Calculated properties

Calculations on Rb$_{2}$NiOsO$_{6}$ [P$\bar{3}$m1, No. 164] with r²SCAN+U yield a magnetic moment per atom of 0.0 μB per atom.
With r2SCAN, we obtain for TaV$_{5}$Sn$_{2}$ [P$\bar{4}$m2, No. 115] a magnetic moment per atom of 0.0 μB per atom.
Calculations on RbBiMnSe$_{3}$ [P2$_{1}$/m, No. 11] with r²SCAN+rVV10 yield a magnetic moment per atom of 0.0 μB per atom.
Calculations on GdMn2O5 [Pbam] with r²SCAN+U yield a magnetic moment per atom of 0.0 μB per atom.
With r²SCAN+rVV10, we obtain for TlPuGeS$_{4}$ [P$\bar{1}$, No. 2] a magnetic moment per atom of 0.7 μB per atom.
With r2SCAN, we obtain for V2MoZn [P4/mmm] a magnetic moment per atom of 0.0 μB per atom.
With r2SCAN, we obtain for Hf$_{5}$MnZn$_{4}$ [P4/mmm, No. 123] a magnetic moment per atom of 0.0 μB per atom.
Calculations on Cs$_{2}$AgAmBr$_{6}$ [Fm$\bar{3}$m, No. 225] with r²SCAN+rVV10 yield a magnetic moment per atom of 0.0 μB per atom.
With r²SCAN+U, we obtain for Li$_{6}$Ni$_{5}$O$_{10}$ [P$\bar{1}$, No. 2] a magnetic moment per atom of 0.3 μB per atom.
Calculations on C9H11ClCuN6 [Pmn21] with r²SCAN+rVV10 yield a magnetic moment per atom of 0.0 μB per atom.
With r²SCAN+U, we obtain for KFe(SO4)F [C2/c] a magnetic moment per atom of 0.0 μB per atom.
Calculations on Fe3OF5 [Cmmm] with r²SCAN+U yield a magnetic moment per atom of 0.0 μB per atom.
With r2SCAN, we obtain for Ca$_{2}$CrH$_{6}$ [Fm$\bar{3}$m, No. 225] a magnetic moment per atom of 0.2 μB per atom.
With r²SCAN+U+rVV10, we obtain for Co(N2H5)2(SO4)2 [P-1] a magnetic moment per atom of 0.0 μB per atom.
Calculations on Ga4V2O9 [P-3c1] with r²SCAN+U yield a magnetic moment per atom of 0.0 μB per atom.
Calculations on Ni$_{3}$Pd$_{13}$ [Amm2, No. 38] with r2SCAN yield a magnetic moment per atom of 0.5 μB per atom.
With r2SCAN, we obtain for Hf3NiCu2 [Cmmm] a magnetic moment per atom of 0.1 μB per atom.
Calculations on Hf$_{4}$FePd$_{15}$ [P4/mmm, No. 123] with r2SCAN yield a magnetic moment per atom of 0.0 μB per atom.
With r²SCAN+rVV10, we obtain for C$_{24}$H$_{32}$N$_{2}$NiO$_{10}$ [P$\bar{1}$, No. 2] a magnetic moment per atom of 0.0 μB per atom.
With r2SCAN, we obtain for Li$_{5}$PtO$_{5}$ [C2/m, No. 12] a magnetic moment per atom of 0.1 μB per atom.
Calculations on Li$_{4}$ScCrO$_{6}$ [C2, No. 5] with r²SCAN+U yield a magnetic moment per atom of 0.1 μB per atom.
Calculations on RhPt$_{2}$Cu [R$\bar{3}$m, No. 166] with r2SCAN yield a magnetic moment per atom of 0.2 μB per atom.
With r2SCAN, we obtain for YbFe$_{2}$ [P6$_{3}$/mmc, No. 194] a magnetic moment per atom of 0.0 μB per atom.
With r²SCAN+rVV10, we obtain for Na2ThPuTe4 [P2/m] a magnetic moment per atom of 0.7 μB per atom.
With r2SCAN, we obtain for GdAuGe [P63mc] a magnetic moment per atom of 0.0 μB per atom.
With r2SCAN, we obtain for MnFe [P4/nmm, No. 129] a magnetic moment per atom of 0.0 μB per atom.
With r2SCAN, we obtain for AmMoN$_{3}$ [C2/c, No. 15] a magnetic moment per atom of 1.2 μB per atom.
Calculations on LiNp$_{2}$F$_{8}$ [C2/m, No. 12] with r²SCAN+U yield a magnetic moment per atom of 0.0 μB per atom.
Calculations on Mg$_{2}$ScCl$_{6}$ [P$\bar{1}$, No. 2] with r²SCAN+rVV10 yield a magnetic moment per atom of 0.1 μB per atom.
Calculations on KRaUO4 [I4mm] with r²SCAN+U yield a magnetic moment per atom of 0.0 μB per atom.
With r2SCAN, we obtain for Li$_{4}$RuO$_{5}$ [C2/c, No. 15] a magnetic moment per atom of 0.0 μB per atom.
With r²SCAN+U, we obtain for Tl$_{2}$PuO$_{4}$ [C2/m, No. 12] a magnetic moment per atom of 0.0 μB per atom.